Calculated properties

crystal & case & theory & remark & result \\
\hline
thermal ALD of Ti5Si3 on Si/Ti-terminated Ti5Si3(0001) from TiCpCl3, then SiHCl3, then H2 & doses: 10 Pa for 2 s then 100 Pa for 10 s then 100 Pa for 10 s, with 5 s purges & a mean-field microkinetic model on optB88-vdW//rev-vdW-DF2 (worse than guessing on published processes) & this model missed its lab check; the model has no sink for the precursor's carbon, so any that stays limits growth; some by-products' volatility is assumed; no growth of Ti5Si3, with solid TiC favoured; that may be false, as this functional puts deposition too far uphill & net Si growth per cycle (200 °C) -0.018 atoms/nm²; net Ti growth per cycle (200 °C) -0.029 atoms/nm² \\
thermal ALD of ZrSi2 on Si-terminated ZrSi2(021) (axes c < a < b) from Zr(N(CH3)2)3Cp, then Si2H6 & doses: 10 Pa for 2 s then 100 Pa for 10 s, with 5 s purges & a mean-field microkinetic model on optB88-vdW//rev-vdW-DF2 (worse than guessing on published processes) & this model missed its lab check; the model has no sink for the precursor's carbon, so any that stays limits growth; no growth of ZrSi2, with solid SiC favoured; that may be false, as this functional puts deposition too far uphill & net Si growth per cycle (100 °C) 0.00 atoms/nm²; net Zr growth per cycle (100 °C) 0.00 atoms/nm²; net Si growth per cycle (200 °C) 0.00 atoms/nm²; net Zr growth per cycle (200 °C) 0.00 atoms/nm²; net Si growth per cycle (300 °C) 0.00 atoms/nm²; net Zr growth per cycle (300 °C) 0.00 atoms/nm² \\
thermal ALD of TiSi2 on Si/Ti-terminated C54-TiSi2(131) (axes a < b < c) from TiBr4, then SiH2Cl2 & doses: 10 Pa for 2 s then 100 Pa for 10 s, with 5 s purges & a mean-field microkinetic model on RPBE//rev-vdW-DF2 (worse than guessing on published processes) & this model missed its lab check; some by-products' volatility is assumed; saturation is unsure, as dense layers rebuild the surface; etching; that may be false, as this functional puts deposition too far uphill; etching may be this functional's error & net Si growth per cycle (400 °C) -1.9 atoms/nm²; net Ti growth per cycle (400 °C) -0.97 atoms/nm² \\
thermal ALD of TiSi on Si-terminated TiSi(210) (axes b < c < a) from Ti(N(CH3)2)4, then SiH2Cl2 & doses: 10 Pa for 2 s then 100 Pa for 10 s, with 5 s purges & a mean-field microkinetic model on RPBE//rev-vdW-DF2 (worse than guessing on published processes) & this model missed its lab check; growth from the precursor alone may be false; the model has no sink for the precursor's carbon, so any that stays limits growth; some by-products' volatility is assumed; saturation is unsure, as dense layers rebuild the surface; no growth of TiSi; that may be false, as this functional puts deposition too far uphill & net Si growth per cycle (100 °C) 0.00 atoms/nm²; net Ti growth per cycle (100 °C) 0.00 atoms/nm²; net Si growth per cycle (200 °C) 0.00 atoms/nm²; net Ti growth per cycle (200 °C) 0.00 atoms/nm²; net Si growth per cycle (300 °C) 0.00 atoms/nm²; net Ti growth per cycle (300 °C) 0.00 atoms/nm² \\